RPBE + a wind-force scattering model run on Al3Nb [No. 139], hop of a host Al atom into an adjacent Al vacancy, 2.71 Å hop from the Al 4d site to a symmetry-equivalent site, Δr = (-0.5, 0.5, 0) in fractional coordinates, D022 phase (remark: the same calculation in r2SCAN missed its lab check; the scattering model may not suit this case; may be far off, as the crystal has few carriers; its sign is often wrong in transition metals) finished: electron-wind coefficient K = Z*_wind ρ for current along the jump (negative for a push along the electron flow) = -104 μΩ·cm
HSE06 hybrid DFT run on monoclinic ZrO2, substitutional ruthenium on the zirconium site, total spin moment of 3 μB in the +1 charge state and 2 μB in the 0 charge state finished: configuration coordinate displacement ΔQ for the +1/0 transition = 1.54 amu^½ Å, maximum atomic displacement between charge states +1 and 0 = 0.15 Å
HSE06 hybrid DFT run on sinoite (Si2N2O), oxygen antisite on the nitrogen site adjacent to a missing silicon atom, charge -2, spin 1/2, about C1 symmetry, nucleus: N with 2 Si at 1.64 Å, 2.73 Å from the atom with the most spin finished: spin-up minus spin-down p occupation in the atom's PAW sphere = 0.126 electrons
r2SCAN+rVV10 run on dimer-reconstructed Si(100)-(2×1) surface with each dimer atom capped by one F, etch step (*Si)2GeF2 + HF(g) → (*Si)GeF3 + *SiH (HF breaking the Ge-Si back bond; once the site has reacted with 1 F2; Ge in place of the reacting Si atom), simulation cell with a 1.18 nm² cross-section parallel to the surface finished: Ge-F separation at the saddle point (bond formed in the reaction) = 1.91 Å, Si-H separation at the saddle point (bond formed in the reaction) = 1.79 Å, fluorine-hydrogen distance in the transition-state geometry, for the bond that breaks = 1.17 Å, germanium-silicon distance in the transition-state geometry, for the bond that breaks = 2.95 Å, lower limit of the imaginary vibrational frequency at the transition state = 855 1/cm